Simulation summary

Formula  Symmetry  Functional  Result
RhPdSe3  R-3, rhombohedral  r2SCAN  ρλ product along the least favorable axis 21.7 ×10⁻¹⁶ Ω m²
Tl5La3  Cmcm, orthorhombic  r2SCAN  lightness in the CIE L*a*b* color space 79; CIELAB a* 0.00; colour coordinate b* 4; C* 4
Pt2PdCoO6  Cmmm, orthorhombic  r²SCAN+U  Pugh's ratio B/G 2.83; longitudinal wave velocity 5.73 km s⁻¹; transverse speed of sound 2.81 km s⁻¹; average sound velocity 3.15 km s⁻¹; Debye temperature 420 K; minimum lattice thermal conductivity κ_min 1.3 W m-1 K-1
Y2Co3Si  R-3m  r2SCAN  bare conduction-electron plasma energy E_p 3.19 eV; minimum Drude plasma frequency over polarization directions 2.74 eV; first (lowest) plasmon energy 15.83 eV; −ε′/ε″ (633 nm) 0.13; fraction of incident sunlight absorbed by an opaque specimen 41 %; visible light transmittance of a 10 nm film 26 %
Bi3KO4Cl2  Amm2, orthorhombic  HSE06  calculated smallest direct gap 3.70 eV; calculated band gap including spin-orbit coupling 3.15 eV; calculated smallest direct gap including spin–orbit coupling (SOC) 3.43 eV
MgCdBr4  C2/m  r²SCAN+rVV10  heat of formation -1.4 eV atom⁻¹
InPtNiMn  F-43m, cubic  r2SCAN  on-site magnetic moment m_Mn 4.03 Bohr magnetons; on-site magnetic moment m_Ni 0.49 Bohr magnetons; on-site magnetic moment m_Pt 0.19 Bohr magnetons
CrCo3Li3O8  C2/m, monoclinic  r²SCAN+U  atomic volume 9 A^3/atom
TiTl3Cl6  P2_1/c, monoclinic  r²SCAN+U+rVV10  EFG tensor eigenvalue V_zz for Ti 7.79 ×10²¹ V/m²; η of the EFG at Ti 0.19; absolute value of eQV_zz/h at the titanium nucleus 46.5 MHz; position of the highest-frequency peak in the titanium NQR spectrum 9.94 MHz
ZnPt6Ba2B  R-3m, rhombohedral  r2SCAN  ρλ product along the least favorable axis 52.2 ×10⁻¹⁶ Ω m²
AgCuBa  I-4m2, tetragonal  r2SCAN  atomic volume 27 A^3/atom
Cu3Te2O6F2  C2/m, monoclinic  r²SCAN+U+rVV10  mean Cu Bader volume 11.0 Å³; mean Te Bader volume 18.9 Å³; mean O Bader volume 13.7 Å³; mean F Bader volume 16.3 Å³
Al2InRbBr8  R-3, rhombohedral  r²SCAN+rVV10  electron occupation of the 4p subshell per rubidium atom 6.0; centroid of the occupied Rb 4p PDOS (E_VBM = 0) -9.89 eV; electron occupation of the 5s subshell per indium atom 2.0; centroid of the occupied In 5s PDOS (E_VBM = 0) -1.90 eV; electron occupation of the 5p subshell per indium atom 0.7; electron occupation of the 3p subshell per aluminum atom 1.6
Zn11Zr3  Immm, orthorhombic  r2SCAN  interband ε_2 at 0.5 eV 68; interband ε_2 at 0.75 eV 46; interband ε_2 at 1 eV 39; interband ε_2 at 1.25 eV 32; interband ε_2 at 1.5 eV 23; interband ε_2 at 2 eV 17
Ag3Cu4  C2/m, monoclinic  r2SCAN  mean Cu Bader volume 12.1 Å³; mean Ag Bader volume 16.6 Å³
Pd8ScSb2  C2/m, monoclinic  r2SCAN  density of electronic states at ε_F 0.36 per eV per atom